First-principles data

Compound & Functional & Result \\
\hline
Pt(111), 350 °C, 100 Pa & RPBE & lowest exchange energy with the second layer 0.00 eV; barrier of OH + H 0.24 eV \\
Ir$_3$Au/Ru(0001) (ε = −1%, T = 130 °C, p = 10000 Pa) & VASP (RPBE) & lowest exchange energy with the second layer 0.08 eV; barrier of OH + H 0.75 eV; log10 of the cleaning time in seconds 1.94 \\
Cu supported on Ir-covered Pd(111) at 190°C under an external strain of −0.2% & VASP (RPBE) & lowest exchange energy with the second layer 0.10 eV; CO adsorption energy -0.745 eV; M-CO stretch of atop CO 408 cm⁻¹; C-O stretch of atop CO 2045 cm⁻¹ \\
Os$_3$Au/Ru(0001) (ε = −1%, T = 150 °C, p = 100 Pa) & our DFT code (PBE) & lowest exchange energy with the second layer -0.32 eV; barrier of O + H 1.66 eV; barrier of OH + H 0.92 eV; log10 of the cleaning time in seconds 6.41 \\
Pt(111) with a subsurface Rh monolayer & VASP (RPBE) & lowest exchange energy with the second layer 0.30 eV; overpotential of oxygen reduction 0.620 V; overpotential of hydrogen evolution 0.09 V; dissolution potential 1.37 V \\
(111) facet of Pd at T = 50 °C & VASP (RPBE) & lowest exchange energy with the second layer 0.00 eV; CO adsorption energy -1.68 eV; M-CO stretch of atop CO 443 cm⁻¹; C-O stretch of atop CO 2065 cm⁻¹ \\
Au(111) & RPBE & lowest exchange energy with the second layer 0.00 eV; height of OH above the scaling line 0.10 eV; dissolution potential 1.50 V \\
Ir$_3$Sn/Ir(111) surface (T = 100 °C) & VASP (RPBE) & lowest exchange energy with the second layer 1.05 eV; CO adsorption energy -1.34 eV; C-O stretch of atop CO 2044 cm⁻¹; CO coverage 0.27 ML \\
Os(0001) with a top layer of Os$_3$Au (temp. 275 °C, pressure 1000 Pa) & RPBE & lowest exchange energy with the second layer 2.28 eV; barrier of O + H 1.73 eV; barrier of OH + H 1.03 eV \\
+1% strained Pd$_3$Zn/Ru(0001) surface at 285 °C & RPBE & lowest exchange energy with the second layer 1.81 eV; CO adsorption energy -1.19 eV \\
Pt3Sn/Ru(0001), 160 °C, 100 Pa & our DFT code (PBE) & lowest exchange energy with the second layer 1.07 eV; barrier of O + H 0.47 eV; barrier of OH + H 0.34 eV; log10 of the cleaning time in seconds -0.09 \\
Cu$_3$Pt/Cu(111) (ε = +2%, T = 400 °C, p = 100 Pa) & VASP (RPBE) & lowest exchange energy with the second layer 0.16 eV; barrier of O + H 1.03 eV; log10 of the cleaning time in seconds -1.18 \\
Ni$_3$Zn/Ni(111) surface (T = 150 °C) & our DFT code (PBE) & lowest exchange energy with the second layer 0.30 eV; CO adsorption energy -1.93 eV; C-O stretch of atop CO 2034 cm⁻¹; CO coverage 0.50 ML \\
Cu/Ir/Ru(0001) at −0.2% strain, 190 °C & VASP (RPBE) & lowest exchange energy with the second layer 1.06 eV; CO adsorption energy -0.622 eV; M-CO stretch of atop CO 401 cm⁻¹; C-O stretch of atop CO 2047 cm⁻¹ \\
Pt3Ru/Ru(0001) at +2% strain & our DFT code (PBE) & lowest exchange energy with the second layer 0.74 eV; height of OH above the scaling line -0.18 eV; overpotential of oxygen reduction 1.32 V; overpotential of hydrogen evolution 0.13 V \\
(111) surface of copper strained by +2% and held at 235 °C under a pressure of 10000 Pa & RPBE & lowest exchange energy with the second layer 0.00 eV; barrier of O + H 1.05 eV \\
Ir(111)-supported Ir$_3$Pt & our DFT code (PBE) & lowest exchange energy with the second layer 0.44 eV; height of OH above the scaling line 0.13 eV; overpotential of oxygen reduction 1.11 V; dissolution potential 1.16 V \\
(111) surface of iridium strained by +2% and held at 300 °C under a pressure of 100 Pa & our DFT code (PBE) & lowest exchange energy with the second layer 0.00 eV; barrier of O + H 1.04 eV; barrier of OH + H 0.57 eV; log10 of the cleaning time in seconds -3.61 \\
Cu3Au/Ru(0001) at −1% strain, 150 °C, 100 Pa & our DFT code (PBE) & lowest exchange energy with the second layer 1.50 eV; barrier of O + H 0.79 eV; log10 of the cleaning time in seconds -0.37 \\
Ir(111) with an overlayer of copper, held at +1.5% strain and 400 °C & our DFT code (PBE) & lowest exchange energy with the second layer 0.80 eV; CO adsorption energy -1.06 eV; M-CO stretch of atop CO 420 cm⁻¹; C-O stretch of atop CO 2047 cm⁻¹ \\
Pt$_3$Al/Co/Ru(0001) at 200 °C & VASP (RPBE) & lowest exchange energy with the second layer -0.01 eV; M-CO stretch of atop CO 431 cm⁻¹; C-O stretch of atop CO 2059 cm⁻¹; desorption temperature 183 K; CO coverage 0.00 ML \\
Cu/Rh(111) at +2% strain, 95 °C, 10000 Pa & RPBE & lowest exchange energy with the second layer 0.47 eV; barrier of O + H 1.19 eV \\
Pd3Ag/Re(0001) at −0.5% strain, 180 °C & our DFT code (PBE) & lowest exchange energy with the second layer 1.53 eV; CO adsorption energy -1.28 eV; M-CO stretch of atop CO 410 cm⁻¹; C-O stretch of atop CO 2036 cm⁻¹ \\
Os(0001), 25 °C, 100 Pa & RPBE & lowest exchange energy with the second layer 0.00 eV; barrier of OH + H 0.80 eV \\
Pt$_3$Ge/Ir/Rh(111) slab strained by −2% and held at 150 °C & VASP (RPBE) & lowest exchange energy with the second layer 0.54 eV; CO adsorption energy -0.987 eV; M-CO stretch of atop CO 502 cm⁻¹ \\
Pt/Ru(0001) (ε = −2%, T = 250 °C, p = 10000 Pa) & RPBE & lowest exchange energy with the second layer 1.01 eV; barrier of O + H 0.70 eV; barrier of OH + H 0.29 eV \\
Os(0001) with a top layer of Os$_3$Ir (temp. 400 °C, pressure 100 Pa) & VASP (RPBE) & lowest exchange energy with the second layer 0.66 eV; barrier of O + H 1.45 eV; barrier of OH + H 0.97 eV; log10 of the cleaning time in seconds 0.48 \\
Cu3Pd/Cu(111), 150 °C & our DFT code (PBE) & lowest exchange energy with the second layer 0.08 eV; CO adsorption energy -0.994 eV; C-O stretch of atop CO 2053 cm⁻¹ \\
Pt/Ru(0001) with an interlayer of Re (0 °C) & RPBE & lowest exchange energy with the second layer 0.27 eV \\
Cu-covered Ru(0001) held at 160 °C under 100 Pa & RPBE & lowest exchange energy with the second layer 1.46 eV; barrier of O + H 1.18 eV \\
Pd$_3$Ru on Ru(0001) with an applied strain of +2% & our DFT code (PBE) & lowest exchange energy with the second layer 1.08 eV; height of OH above the scaling line -0.29 eV; overpotential of oxygen reduction 1.68 V; overpotential of hydrogen evolution 0.24 V \\
Pt3Pd/Ru(0001), 60 °C, 2000 Pa & RPBE & lowest exchange energy with the second layer 1.11 eV; barrier of O + H 0.85 eV; barrier of OH + H 0.35 eV \\